Calculated properties

Formula & Symmetry & Theory & Remark & Highest Γ-point phonon frequency [cm-1] \\
\hline
CaPtNiSi2 & I-4m2 & HSE06 hybrid DFT & without LO-TO splitting & 372 \\